Within r2SCAN-D4//ωB97X-D3(BJ), the gas-phase ligand exchange NbH3Cp2 + AlCl3 → NbH3CpCl + AlCpCl2 (remark: not checked against measurements) is found to have a transition-state enthalpy at 298 K (relative to the separated reactants, singlet path, step 2 of 2) of 46.5 kJ/mol. Within PW6B95-D3(BJ)//ωB97X-D3(BJ), the gas-phase formation of Rh(PH₂)(CO)₂ and CH₃CHCH₂ from Rh(CH₂CHCH₂)(CO)₂ and PH₃ by protonolysis (remark: the same calculation in ωB97M-V missed its lab check on activation energies) is found to have a transition-state enthalpy at 298 K (relative to the separated reactants, singlet path, step 1 of 2) of 51.4 kJ/mol. Within PW6B95-D3(BJ)//ωB97X-D3(BJ), gas-phase ligand exchange between ZrCl₄ and SiF₄ to form ZrCl₃F and SiClF₃ (remark: not checked against measurements; part of the path wasn't followed, so the barrier may be higher) is found to have a transition-state enthalpy at 298 K (relative to the separated reactants, singlet path) of 62.7 kJ/mol. Within CCSD(T)//ωB97X-D3(BJ), the gas-phase formation of Ta(OH)₄Br and HBr from Ta(OH)₃Br₂ and H₂O by protonolysis (remark: the same calculation in ωB97M-V missed its lab check on activation energies; its basis overbinds saddles with such heavy atoms, so the barrier is probably too low) is found to have a transition-state enthalpy at 298 K (relative to the separated reactants, singlet path, step 2 of 2) of -16.1 kJ/mol. the gas-phase oxidative addition Mo(C6H6)(CO)2 + HCl → MoH(C6H6)Cl(CO)2 was studied in ωB97M-V//ωB97X-D3(BJ) (remark: this method missed its lab check on activation energies; part of the path wasn't followed, so the barrier may be higher), where its transition-state enthalpy at 298 K (relative to the separated reactants, singlet path) equals -56.7 kJ/mol. the gas-phase protolysis WH2Cp2 + PH3 → WH2(PH2)Cp + CpH was studied in ωB97M-V//ωB97X-D3(BJ) (remark: this method missed its lab check on activation energies), where its transition-state enthalpy at 298 K (relative to the separated reactants, singlet path, step 1 of 2) equals 182.0 kJ/mol. the gas-phase reaction Pt(CH₃)₂(cod) + AlI₃ → Pt(CH₃)I(cod) + Al(CH₃)I₂ (cod: 1,5-cyclooctadiene) was studied in ωB97M-V//ωB97X-D3(BJ) (remark: not checked against measurements; the saddle lies below the separated products; part of the path wasn't followed, so the barrier may be higher), where its transition-state enthalpy at 298 K (relative to the separated reactants, singlet path) equals -73.1 kJ/mol. Within CCSD(T)//ωB97X-D3(BJ), the gas-phase ligand exchange WHF5 + AlH3 → WH2F4 + AlH2F (remark: not checked against measurements; one step's saddle wasn't found in DFT; its basis overbinds saddles with such heavy atoms, so the barrier is probably too low) is found to have a transition-state enthalpy at 298 K (relative to the separated reactants, singlet path, step 2 of 2) of -161.3 kJ/mol. the gas-phase silylation Ni(dmap)2 + SiH2Cl2 → Ni(SiHCl2)(dmap) + Hdmap (Hdmap: 1-dimethylamino-2-propanol, dmap: 1-dimethylamino-2-propoxide) was studied in r2SCAN-D4//ωB97X-D3(BJ) (ωB97X-V for some structures) (remark: not checked against measurements), where its transition-state enthalpy at 298 K (relative to the separated reactants, triplet path, step 1 of 2) equals 48.7 kJ/mol. the gas-phase formation of Si(NH₂)₄ and HCl from SiCl(NH₂)₃ and NH₃ by protonolysis was studied in PBE0-D3(BJ)//ωB97X-D3(BJ) (remark: the same calculation in ωB97M-V missed its lab check on activation energies), where its transition-state enthalpy at 298 K (relative to the separated reactants, singlet path, step 1 of 2) equals 20.6 kJ/mol. Within ωB97M-V//ωB97X-D3(BJ), the gas-phase reaction Al(CH3CH(CH3)O)(CH3)2 + Si(OH)3(Si(OH)3) → Al(CH3CH(CH3)O)(Si(OH)3)(CH3) + Si(OH)3(CH3) (second reactant: a molecular model of an oxygen vacancy, which is an Si-Si bond; surface modeled: silica) (remark: not checked against measurements; another of the model's groups binds in the highest saddle, which may lie too low; a lower saddle may exist) is found to have a transition-state enthalpy at 298 K (relative to the separated reactants, singlet path, step 1 of 2) of -1.0 kJ/mol. the gas-phase ligand exchange Ti(CH3)Br3 + Al(CH3)3 → Ti(CH3)2Br2 + Al(CH3)2Br was studied in r2SCAN-D4//ωB97X-D3(BJ) (remark: not checked against measurements; a lower saddle may exist), where its transition-state enthalpy at 298 K (relative to the separated reactants, singlet path, step 1 of 2) equals -11.8 kJ/mol. Within PW6B95-D3(BJ)//ωB97X-D3(BJ) (ωB97X-V for some structures), the gas-phase oxidative addition Ru(cymene) + HF → RuH(cymene)F (cymene: p-cymene) (remark: the same calculation in ωB97M-V missed its lab check on activation energies; one step's saddle wasn't found in DFT) is found to have a transition-state enthalpy at 298 K (relative to the separated reactants, singlet path, step 2 of 2) of 23.2 kJ/mol.